* SrIr$_2$Al$_4$(110) slab (space group I4/mcm, #140): r2SCAN γ$_{surf}$ 1.16 J/m^2
* LuIrSi(101) slab (space group Pnma, #62): r2SCAN γ$_{surf}$ 1.61 J/m^2
* BaSrPt(111) slab (space group F$\bar{4}$3m, #216): r2SCAN+rVV10 γ$_{surf}$ 0.50 J/m^2
* antiperovskite Sc$_3$InB(110) slab: r2SCAN+rVV10 γ$_{surf}$ 1.74 J/m^2
* KLa$_3$P$_2$Te$_2$(0001) slab (space group R$\bar{3}$m, #166): r2SCAN+rVV10 γ$_{surf}$ 0.54 J/m^2
* BaPbTe$_2$(0001) slab (space group R$\bar{3}$m, #166): r2SCAN+rVV10 γ$_{surf}$ 0.45 J/m^2
* SrAlGe(10$\bar{1}$1) slab (space group P$\bar{6}$m2, #187): PBE γ$_{surf}$ 0.58 J/m^2
* Ba$_7$Bi$_3$O$_2$(110) slab (space group I4/mmm, #139): PBE γ$_{surf}$ 0.36 J/m^2
* Hf$_2$S(01$\bar{1}$2) slab (space group P$\bar{3}$m1, #164): r2SCAN γ$_{surf}$ 1.67 J/m^2
* LiAuO$_2$(101) slab (space group I4$_1$22, #98), another cut: r2SCAN+rVV10 (remark: may be polar) γ$_{surf}$ 1.40 J/m^2
* CuNF(11$\bar{2}$0) slab (space group R$\bar{3}$m, #166): r2SCAN+D4 (remark: perhaps lowered by a distortion) γ$_{surf}$ 0.23 J/m^2
* Pd3BiH (space group Pm-3m), (221) surface: r2SCAN+rVV10 γ$_{surf}$ 0.93 J/m^2
* AcRhSi$_3$(110) slab (space group I4mm, #107): r2SCAN γ$_{surf}$ 1.16 J/m^2
* CuKrAt(102) slab (space group P4/nmm, #129): r2SCAN+D4 γ$_{surf}$ 0.06 J/m^2
* CsIn$_3$Br$_4$(121) slab (space group Pmmn, #59): r2SCAN+rVV10 γ$_{surf}$ 0.17 J/m^2
* NaHf$_4$Ru$_3$Au$_2$(001) slab (space group P4/mmm, #123): r2SCAN γ$_{surf}$ 0.63 J/m^2